{"formula": "tetragonal Ti9Zn2Ga intermetallic", "sg": "P4/mmm", "xc": "r²SCAN", "plasma frequency [eV]": 2.47, "root-mean-square Fermi velocity [×10⁵ m/s]": 2.13, "ρ_0λ product [×10⁻¹⁶ Ω m²]": 18.6, "minimum plasma energy ħω_p [eV]": 2.36, "plasma frequency along the direction where it is highest [eV]": 2.68, "resistivity scaling figure of merit ρλ for the best axis [×10⁻¹⁶ Ω m²]": 17.4}
{"formula": "Hf2ON2", "sg": "P1", "xc": "r²SCAN", "m_e* (24° from [100]) [m_0]": 0.62, "electron effective mass along an axis tilted 9 degrees from [11−1] [m_0]": 0.66, "electron effective mass at 27° from the normal to the ac plane [m_0]": 0.69}
{"formula": "tetragonal lead cobalt vanadium oxide (PbCo2V2O8)", "sg": "I4_1cd", "xc": "r2SCAN+U shifted to the HSE06 gap", "direct-transition absorption onset at α = 1 × 10⁴ cm⁻¹ [eV]": 3.67, "computed absorption onset relative to the band gap [eV]": 0.07, "direct-transition absorption onset at α = 10 × 10⁴ cm⁻¹ [eV]": 3.82, "α_dir(589 nm) [per μm]": 0.00, "η_max of an ideal 0.5 μm thick solar cell (direct transitions only) [%]": 0.7}
{"formula": "GdNi2Si2", "sg": "I4/mmm", "xc": "r²SCAN", "Si 3p orbital occupancy per atom": 3.0, "centre of gravity of the occupied Si 3p states with respect to the Fermi energy [eV]": -3.59}